Calculations on the (101) surface of Rh2VTe4 (C2/m) with RPBE yield a ΔE_ads(CO) at the RPBE level of -0.79 eV.